{"compound": "hydroxylated (0001) surface of α-Al2O3 with a bridging OH density of 15.3 nm⁻²", "system": "C atom (in C4H13AlNO; bonded to 3 H and N; one of 2 alike) of the adsorbed product of the step O-AlH2(NEtMe2)* + H2O → O-AlH(OH)(NEtMe2)* + H2 (earlier: AlH3(NEtMe2) binds at O-H and loses H as H2), coverage 0.73 per nm²", "method": "r²SCAN on r²SCAN+rVV10 geometries", "remark": "the product may have lower forms", "Bader charge of C (ground state) [e]": 0.26, "Bader charge of C (with the core hole, counting its charge) [e]": -0.80, "adsorbate's gain of Bader electrons with the core hole (which overstates the charge transfer)": 0.09, "range of the initial-state C 1s shifts over the like atoms (highest less lowest) [eV]": 0.06}
{"compound": "bare Ni(111)", "system": "C atom (in C6H5CoO; bonded to H, 2 C and Co; one of 5 alike) of the adsorbed product of the step CoCp(CO)2 → Co(C5H5)(CO)* + CO*, coverage 1.20 per nm²", "method": "r²SCAN on r²SCAN+rVV10 geometries", "remark": "the product may have lower forms", "Bader charge of C (ground state) [e]": -0.08, "Bader charge of C (with the core hole, counting its charge) [e]": -1.25, "adsorbate's gain of Bader electrons with the core hole (which overstates the charge transfer)": 0.77, "range of the initial-state C 1s shifts over the like atoms (highest less lowest) [eV]": 0.15}
{"compound": "Si(100)-p(2×2) (clean, buckled dimers)", "system": "C atom (in C5H5; bonded to H and 2 C; C-C 1.42 Å) of the adsorbed product of the step MgCp2 → Mg(C5H5)* + C5H5*, coverage 0.85 per nm²", "method": "r²SCAN on r²SCAN+rVV10 geometries", "remark": "the product may have lower forms; less sure, as electrons probably drifted into a level that the hole pulls down", "Bader charge of C (with the core hole, counting its charge) [e]": -1.18, "adsorbate's gain of Bader electrons with the core hole (which overstates the charge transfer)": 0.57}
{"compound": "wurtzite (B4) ZnO with a bare (10-10) surface", "system": "C atom (in C5HF6O2; bonded to O and 2 C; one of 2 alike) of reacted hexafluoroacetylacetone (enol) (split into C5HF6O2 (on Zn) and H (on O)), coverage 0.75 per nm²", "method": "r²SCAN on r²SCAN+rVV10 geometries", "remark": "other products may be lower", "Bader charge of C (ground state) [e]": 0.76}
{"compound": "Mo(110), with half a layer of O in threefold hollows (2×1)", "system": "C atom (bonded to 3 H and N; one of 2 alike) of intact adsorbed SiH3(NMe2), coverage 0.89 per nm²", "method": "r²SCAN on r²SCAN+rVV10 geometries", "remark": "at best metastable, as a reacted form is lower", "Bader charge of C (ground state) [e]": 0.37}
{"compound": "bare α-quartz SiO2(0001), closed by siloxane bridges", "system": "C atom (bonded to H, O and 2 C) of intact adsorbed AlMe2(OiPr), coverage 0.70 per nm²", "method": "r²SCAN on r²SCAN+rVV10 geometries", "Bader charge of C (ground state) [e]": 0.49, "Bader charge of C (with the core hole, counting its charge) [e]": -0.57, "adsorbate's gain of Bader electrons with the core hole (which overstates the charge transfer)": 0.09}
{"compound": "clean diamond C(100)(2×1), symmetric-dimer reconstruction", "system": "surface C atom (bonded to 3 C, and to O of the adsorbate; 0.1 Å above the adsorbate-free surface's top heavy atom) beside intact adsorbed acetylacetone (enol), coverage 0.99 per nm²", "method": "r²SCAN on r²SCAN+rVV10 geometries", "remark": "at best metastable, as a reacted form is lower", "Bader charge of C (ground state) [e]": 0.48, "Bader charge of C (with the core hole, counting its charge) [e]": -0.47}
{"compound": "TiO2(101) (anatase, clean surface)", "system": "C atom (bonded to 3 H and C) of intact adsorbed EtSH, coverage 0.86 per nm²", "method": "r²SCAN on r²SCAN+rVV10 geometries", "Bader charge of C (ground state) [e]": 0.07, "Bader charge of C (with the core hole, counting its charge) [e]": -1.09, "adsorbate's gain of Bader electrons with the core hole (which overstates the charge transfer)": 0.10}